{"formula": "reaction Ir(CH2CHCHCH2)* + O* → Ir* + CH2CHCHCH2O* on Ir(211)", "xc": "rev-vdW-DF2", "remark": "the saddle is only one stage's, and another may be higher; a much lower path may exist; DFT didn't follow the whole path", "dTS(Ir-C), breaking bond [angstrom]": 2.09, "length of the forming C-O bond in the transition state [angstrom]": 2.09, "magnitude of the TS imaginary frequency with the slab atoms held fixed [cm-1]": 377, "net Bader charge of the adsorbate at the transition state [e]": -0.66, "ZPE correction to Ea,fwd [eV]": -0.04}